[r²SCAN+rVV10] Bi1 Rh1 Te1(210) surface (P213): surface formation energy = 1.22 J/m²
[r2SCAN] Ni3 Ti1 Y2 (R-3m): D_calc = 6.68 g/cm3, energy relative to the most stable decomposition products = 105 meV/atom, cohesive energy = 4.76 eV/atom, DOS at EF = 0.82 per eV per atom
[Boltzmann equation in r²SCAN] InAlO3 (P63/mmc): fraction of the phonon thermal conductivity carried by interband tunneling at 300 K (r2SCAN BTE) = 0.96 %, κph anisotropy ratio (max/min, 300 K, r2SCAN-BTE) = 1.15, κ_lat along the lowest-conductivity axis (T = 300 K, r²SCAN) = 26.21 W m⁻¹ K⁻¹, average relative linewidth ⟨Γ/ω⟩ at 300 K from the r2SCAN phonon Boltzmann equation = 1.04 %, isotropic average of the lattice thermal conductivity tensor at 300 K (Boltzmann transport, r2SCAN meta-GGA) = 28.83 W m⁻¹ K⁻¹
[PBEsol, with HSE06's band energies] zincblende magnesium sulphide, carriers: both: μe (best axis, full e–ph matrix elements) = 230 cm²/Vs, electron mobility weighted by the density-of-states effective mass to the power 3/2 = 31 cm²/Vs, electron transport relaxation time τe = 36 fs, n-type Seebeck coefficient magnitude predicted by that model for 10¹⁸ carriers/cm³ = 280 μV K⁻¹, acoustic phonon contribution to electron resistivity (to the nearest 5%) = 15 %, DOS effective mass m*d of electrons with HSE06 band energies = 0.27 mₑ
[Boltzmann equation in the hybrid HSE06] spinel dimagnesium silicate, temperature: 300: HSE06-BTE ⟨κl⟩ at 300 K = 30.49 W m⁻¹ K⁻¹, HSE06 lattice thermal conductivity along the least conductive direction at 300 K = 30.5 W m⁻¹ K⁻¹, κL anisotropy (max/min) at 300 K from the HSE06 phonon BTE = 1.00, average phonon broadening relative to mode frequency at 300 K from the BTE with the HSE06 hybrid functional = 0.88 %, proportion of lattice thermal conductivity due to interband phonon tunnelling at 300 K (Boltzmann transport, HSE06) = 2.20 %; vs expt.: Mg2SiO4 (forsterite, Pnma): thermal conductivity = 5.1 W/(m K) (average value)
[r²SCAN+U] Ba2NiWO6 (Fm-3m): rigidity modulus = 77 GPa, tensile modulus = 196 GPa
[r2SCAN] GaTi3N4 (Pm-3m): ΔEf = -1.38 eV/atom
[r2SCAN] Hg3 S1 Tl3 (P21/m): D_calc = 10.19 g/cm3, energy relative to the most stable decomposition products = 33 meV/atom, cohesive energy = 1.69 eV/atom, DOS at EF = 0.23 per eV per atom
[Boltzmann equation in r²SCAN] Ge1 Na2 O4 Zn1 (Pc): fraction of the phonon thermal conductivity carried by interband tunneling at 300 K (r2SCAN BTE) = 5.58 %, κph anisotropy ratio (max/min, 300 K, r2SCAN-BTE) = 1.48, smallest eigenvalue of the κL tensor at 300 K (r2SCAN-BTE) = 5.18 W m⁻¹ K⁻¹, average relative linewidth ⟨Γ/ω⟩ at 300 K from the r2SCAN phonon Boltzmann equation = 2.24 %, isotropic average of the lattice thermal conductivity tensor at 300 K (Boltzmann transport, r2SCAN meta-GGA) = 6.45 W m⁻¹ K⁻¹, isotropically averaged lattice contribution to the thermal conductivity for a crystallite size of 20 nm at 300 K (DFT, r2SCAN) = 2.57 W m⁻¹ K⁻¹
[r2SCAN] LiSm2FeO6 (P21/c): D_calc = 7.00 g/cm3, energy relative to the most stable decomposition products = -66 meV/atom
[PBEsol] Ge1 N1 Y3 (P4/mbm): rigidity modulus = 50 GPa, tensile modulus = 129 GPa
[r2SCAN] Zr2Co2Ga (Immm): incompressibility = 142 GPa
[r2SCAN] Cd3 Mn1 Te4 (Pmm2): D_calc = 5.45 g/cm3, energy relative to the most stable decomposition products = 7 meV/atom, cohesive energy = 2.51 eV/atom
[DD-r²SCANH] BeAl2SiN4 (Pmn21): DD-r²SCANH Eg(min. direct) − Eg(fundamental) = 0.08 eV
[strained cells' levels (r²SCAN, without spin-orbit coupling)] Bi1 Se3 Y1 (R3m): hole deformation potential = 2.8 eV
[r2SCAN] antiperovskite Sr3BiN: ΔEf = -1.07 eV/atom
[r2SCAN] Cu2ZnSiSe2S2 (Pc): magnetic moment = 0.00 μ_B/atom
[HSE06] In2W3O12 (Pbcn): static dielectric constant = 5.6
[r2SCAN] Cu8Ge (I4/mmm): ratio of the two largest principal plasma energies (smaller/larger) = 0.91, solar absorptance αs (flat surface) = 21 %, visible light transmittance of a film 200 nm thick = 0.00 %, −ε′/ε″ (555 nm) = 1.08, reflectivity at 555 nm = 67 %, polarization-dependent reflectance difference (555 nm) = 5 points
[Boltzmann equation in PET-OMat, on a structure that the potential relaxed and DFT didn't] Mg1 Mn1 Te2 (P-4m2), temperature: 300: phonon ⟨Γ/ω⟩ at 300 K (MLIP, BTE) = 1.13 %, ratio of coherences' conductivity κC to total lattice thermal conductivity at 300 K (Boltzmann equation, machine-learned force field) = 0.40 %, relative contribution of four-phonon processes to the scattering of heat-carrying modes at 300 K, from the Boltzmann transport equation with a machine-learned potential = 31.5 %, phonon MFP at 50% of cumulative κL at 300 K from the Boltzmann transport equation with an MLIP = 233.8 nm
[Boltzmann equation in r²SCAN] PbNb2O6 (lead niobate) (C2/c): fraction of the phonon thermal conductivity carried by interband tunneling at 300 K (r2SCAN BTE) = 15.13 %, κph anisotropy ratio (max/min, 300 K, r2SCAN-BTE) = 1.59, smallest eigenvalue of the κL tensor at 300 K (r2SCAN-BTE) = 2.33 W m⁻¹ K⁻¹, average relative linewidth ⟨Γ/ω⟩ at 300 K from the r2SCAN phonon Boltzmann equation = 2.65 %, directionally averaged lattice contribution to the thermal conductivity at 300 K (DFT, r2SCAN) = 3.05 W m⁻¹ K⁻¹
[r2SCAN] PuPdSi3 (I4mm): ΔEf = -0.59 eV/atom
[r2SCAN] Mg1 Pd1 Tb1 (P-62m): incompressibility = 76 GPa
[r²SCAN+U+rVV10] Nd4Cu2O7 (C2/m), (201) surface (remark: may be polar): surface formation energy = 1.44 J/m²